| compound | symmetry | case | method | result |
|---|---|---|---|---|
| paraelectric barium aluminum oxide | - | uniaxially strained by +1.2% along [0001] | r²SCAN | electron effective mass 0.46 mₑ |
| Cu2PbS2Te | Imm2 | at 1 GPa | HSE06 | electronic DOS in a window of about ±0.2 eV centered on the Fermi energy 0.563 states/eV per atom |
| Y2Ni3AlGe4 | No. 115 | - | r2SCAN+rVV10 | volume 16.2 Å^3/atom |
| Ni2Ge3Si | Aem2 | at 6 GPa | v2-sregTM | electronic DOS in a window of about ±0.4 eV centered on the Fermi energy 0.345 states/eV per atom |
| C14H24Si2 | No. 12 | - | HSE06+D3 | calculated bandgap 5.74 eV |
| CdZrSi2O7 | No. 5 | - | optB86b-vdW | calculated bandgap 3.70 eV |
| Mn3Fe4Co | P2/m | at 20 GPa | PBEsol | cell parameter a 2.331 angstrom; b 3.854 angstrom; unit-cell parameter c 8.887 angstrom; theoretical density 9.324 g/cc; ⟨d_NN⟩ 2.321 angstrom; shortest Co–neighbor distance in the first coordination shell 2.331 angstrom |
| Bi2AlS4I | No. 12 | biaxial ε_∥ = +2%, (001) plane | PBEsol | volume 26.0 Å^3/atom |
| Cs2AgGeBr5Cl | No. 107 | - | PET-OMAD-S (machine-learned potential) | lowest zone-centre optic mode frequency (negative when imaginary) 24.90 cm⁻¹ |
| TaSn2PtS8 | No. 10 | - | r2SCAN+rVV10 | cell parameter a 6.200 angstrom; b 3.586 angstrom; unit-cell parameter c 11.60 angstrom; theoretical density 5.603 g/cc; ⟨d_NN⟩ 2.494 angstrom; lattice angle β of the conventional cell 90.06 ° |
| AgF2 | Cmce | +1% biaxial strain in the (010) plane | r2SCAN+D3(BJ) | longest Ag bond length in the first coordination shell 2.086 angstrom; lattice strain Δd/d_0 of the (010) planes -0.848 % |
| Ba2ScBiN6 | No. 123 | +2.4% strain along [110], no Poisson relaxation | HSE06 | electronic DOS in a window of about ±0.2 eV centered on the Fermi energy 0.819 states/eV per atom; elastic strain energy 2.830 meV atom⁻¹; tension-positive uniaxial stress 2.547 GPa |
| NaLiMnS2 | No. 8 | - | mBEEF | calculated bandgap 2.52 eV |
| As2SSe2 | No. 12 | 2 GPa | vdW-DF-cx | orientationally averaged effective hole mass (harmonic average) 0.247 mₑ |
| Ag5Sn2 | No. 2 | biaxially strained by +1.6% in the (010) plane, cell otherwise fixed | r²SCAN | ⟨d_NN⟩ 2.922 angstrom; shortest Ag–neighbor distance in the first coordination shell 2.905 angstrom; longest Ag bond length in the first coordination shell 3.225 angstrom |
| MgCo2Pd9 | No. 139 | - | PBEsol | ΔH_f -0.10 eV per atom |
| TaWS2Se2 | No. 164 | - | r2SCAN+D3(BJ) | electronic DOS in a window of about ±0.4 eV centered on the Fermi energy 0.324 states/eV per atom; G_H 35.34 GPa; modulus of elasticity (Hill average) 87.77 GPa; single-crystal elastic constant C11 207.5 GPa; single-crystal elastic constant C12 58.56 GPa; single-crystal elastic constant C13 7.45 GPa |
| zirconium disulphide | No. 166 | - | r2SCAN+D3(BJ) | calculated E_g (direct) 1.882 eV |
| BeSn2ZnTe4 | No. 12 | biaxial ε_∥ = -1%, (001) plane | PBEsol | cell parameter a 14.16 angstrom; b 4.059 angstrom; unit-cell parameter c 7.113 angstrom; theoretical density 6.785 g/cc; ⟨d_NN⟩ 2.813 angstrom; shortest Be–neighbor distance in the first coordination shell 2.700 angstrom |
| Ba3Ta2CrO9 | P-3m1 | -1% uniaxial strain along [0001] | r²SCAN | magnetic moment 0.13 μB/atom |
| CaSe2 | No. 33 | - | OFR2 | orientationally averaged effective hole mass (harmonic average) 0.412 mₑ |
| Ga2AlNSb2 | P3m1 | - | HSE06 | electronic DOS in a window of about ±0.4 eV centered on the Fermi energy 0.140 states/eV per atom |
| LiCuAlGaSe4 | No. 39 | - | PET-OMAD-S (machine-learned potential) | aggregate shear-wave velocity V_S 2.190 km s⁻¹; Debye temperature derived from elastic moduli 260.9 K |
| Hg4Zn4Se7Te | No. 156 | - | Stillinger-Weber (force field) | lowest zone-centre optic mode frequency (negative when imaginary) 17.73 cm⁻¹ |